Calculated properties

The (010) surface plane of orthorhombic Ba1 F8 Mo2 [Immm, no. 71] (slab thickness = 8.3 Å) was studied in WC (remark: not the ground state), where its magnetization M equals 0.55 μB/atom. Within PBEsol, a (100) film of Sr2NiO3Cl (about 8 Å thick) is found to have a lattice parameter a of 3.790 Å, a cell parameter along the b axis of 14.49 Å, an avg. NN distance r_NN of 2.188 Å and a thickness excluding van der Waals radii of 6.313 Å. Al at the Hg position (Al_{Hg}) (site 3 of 3) in trigonal ordered Hg₀.₃₇₅Zn₀.₆₂₅S₀.₇₅Se₀.₂₅ [P3m1, no. 156] (1 of 9 replaced) was studied in r²SCAN+SOC (remark: doubtful: it includes the strain energy of another functional's geometry), where its substitution energy equals -1.08 eV. The (110) surface of Al2NP [Pmc21] (12.0 Å film) was studied in PBEsol, where its calculated minimum direct energy gap equals 1.589 eV. A neutral B vacancy defect (Vac_{B}) in hP16-WB₃ (B-rich environment, 48 atoms per supercell) was studied in HSE06 (remark: doubtful: it includes the strain energy of another functional's geometry), where its energy of formation equals 2.56 eV. Sc substituting for Mo in A15 Mo3Sn [Pm-3n] (1 in 24) was studied in r²SCAN+D3(BJ)-ATM, where its D(E) averaged from about 0.4 eV below to about 0.4 eV above E_F equals 0.529 states/eV per atom. A free-standing 2D crystal of monoclinic Br6 Cd2 Sn1 [C2/m, no. 12] (2 monolayers) was studied in r²SCAN+D3(BJ), where its VBM depth below vacuum equals 6.46 eV. tetragonal Al1 Mg4 Pt5 [P4/mmm, no. 123] was studied in HSEsol, where its D(E) averaged from about 0.4 eV below to about 0.4 eV above E_F equals 0.203 states/eV per atom. tetragonal Al5 Ni4 Ta1 [P4/mmm, no. 123] was studied in PET-OMat-S (machine-learned potential), where its wavenumber of the lowest-lying optical phonon at the Brillouin zone centre (negative if imaginary) equals 75.93 cm⁻¹. tetragonal Cu1 Hf3 [P4/mmm, no. 123] was studied in PBEsol, where its wavenumber of the lowest-lying optical phonon at the Brillouin zone centre (negative if imaginary) equals 80.11 cm⁻¹. Within BEEF-vdW, the (112̄0) surface plane of rhombohedral ordered Ga₀.₇₅Al₀.₂₅P₀.₅Sb₀.₅ [R3m, no. 160] (slab thickness = 10.2 Å) (remark: doubtful: it includes the strain energy of another functional's geometry) is found to have a surface formation energy of 0.48 J/m^2. Within PBEsol, a film with its surfaces parallel to the (112̄0) planes of Ba1 F6 Ni1 (≈11-Å-thick layer) is found to have an electron affinity of 7.24 eV. Within PET-OMat-S (machine-learned potential), tetragonal Br2 Cl4 Cs2 Te1 [I4/mmm, no. 139] is found to have a formation energy per atom of -1.43 eV per atom. Within r2SCAN, the (112̄0) surface plane of rhombohedral C2 Hf3 [R3̄m, no. 166] (slab thickness = 6.5 Å) is found to have a surface formation energy of 2.98 J/m^2. The (100) surface of Cs2HgSnTe4 [I-42m] (9.0 Å film) was studied in SG4, where its VBM depth below vacuum equals 5.01 eV. Within r²SCAN+D3(BJ), the (112̄0) surface plane of trigonal Mg1 O3 Zn2 [P3̄m1, no. 164] (slab thickness = 7.5 Å) is found to have an electron affinity of 3.95 eV. Within r²SCAN+rVV10, a neutral Co-on-Fe antisite in FeCo2 [P4/mmm] (24-atom cell, Fe-rich) (remark: doubtful: it includes the strain energy of another functional's geometry) is found to have an energy of formation of 0.65 eV. Cr2InS4 [I41/amd] was studied in PBEsol+DMFT, where its largest screened d-shell local moment in the paramagnetic phase equals 3.471 μB and its maximum short-time (τ = 0) d-shell moment equals 3.652 μB. Within r2SCAN, orthorhombic Cd1 Pb3 Se1 Te3 [Amm2, no. 38] is found to have a formation energy per atom of -0.52 eV per atom. Within PBEsol, orthorhombic Hf1 Nb2 P1 [Cmcm, no. 63] is found to have a wavenumber of the lowest-lying optical phonon at the Brillouin zone centre (negative if imaginary) of 96.99 cm⁻¹. N at the S position (N_{S}) (next to 3 Mo) in rhombohedral ordered W₀.₅Mo₀.₅STe [R3m, no. 160] (1 of 8 replaced) was studied in PET-OMat-S (machine-learned potential) (remark: doubtful: it includes the strain energy of another functional's geometry), where its substitution energy equals 1.74 eV. Within r2SCAN, a neutral Pt vacancy defect (Vac_{Pt}) (next to 8 Al, 1 Ni, 4 Pt and 1 Ru) in tetragonal Al5 Ni2 Pt2 Ru1 [P4mm, no. 99] (periodic cell with 40 atoms) is found to have a D(E) averaged from about 0.4 eV below to about 0.4 eV above E_F of 0.394 states/eV per atom. A neutral Ag vacancy defect (Vac_{Ag}) (8-fold site) in tetragonal Ag3 Al1 Ca2 Ga4 [P4̄m2, no. 115] (30-atom supercell, referenced to the pure elements) was studied in r²SCAN+rVV10, where its energy of formation equals 1.25 eV. The (0001) surface plane of rhombohedral La2 P1 Pd6 [R3̄m, no. 166] (slab thickness = 17.0 Å) was studied in optB88-vdW, where its calculated energy band gap equals 0.00 eV. Ca at the Mg position (Ca_{Mg}) (next to 4 Mg and 12 Ni) in rhombohedral Mg3 Ni8 Y1 [R3m, no. 160] (1 of 12 replaced) was studied in vdW-DF (remark: doubtful: it includes the strain energy of another functional's geometry), where its substitution energy equals -0.13 eV. Co5Pd3 [P3m1] was studied in PBEsol, where its cell volume per atom equals 12.2 Å^3/atom. Within HSE06, Sn at the Sb position (Sn_{Sb}) (site 2 of 2) in monoclinic ordered Rb₀.₅K₀.₅SbS₂ [C2, no. 5] (1 of 8 replaced) is found to have a substitution energy of 0.33 eV. Within HISS, the (010) surface of InGa2Al2Sb5 [Cm] (6.6 Å film) is found to have a calculated minimum direct energy gap of 1.099 eV. The (101̄0) surface plane of trigonal Co4 Ta1 W1 [P3̄m1, no. 164] (slab thickness = 4.0 Å) was studied in r2SCAN (remark: doubtful: it includes the strain energy of another functional's geometry), where its surface formation energy equals 2.87 J/m^2. tetragonal Cu4 Fe1 Se4 [I4̄2m, no. 121] was studied in MACE-MPA-0 (machine-learned potential), where its single-crystal elastic constant C44 equals 34.46 GPa, its highest zone-center phonon frequency of the computed cell equals 211.8 cm⁻¹, its ν (Hill average) equals 0.290, its longitudinal acoustic velocity (polycrystalline average) equals 3.888 km s⁻¹, its aggregate shear-wave velocity V_S equals 2.115 km s⁻¹ and its Debye temperature from elastic constants equals 259.6 K. Within PBEsol, tetragonal ordered BaLaZr₁.₅Ti₀.₅N₅ [I4mm, no. 107] is found to have a calculated energy band gap of 0.00 eV. Te at the S position (Te_{S}) in monoclinic Ba1 Li2 S1 Se3 Si1 [Cm, no. 8] (1 of 8 replaced) was studied in HSE06, where its calculated largest energy gap near the Fermi level equals 2.881 eV and its calculated occupied-unoccupied gap equals 2.881 eV.